Q: What does PET-MAD-S 1.6 (machine-learned potential) give for BaSrMgTe3 (Cmcm) (remark: without LO-TO splitting)?
A: The highest-frequency Γ mode without LO–TO splitting is 271 cm⁻¹.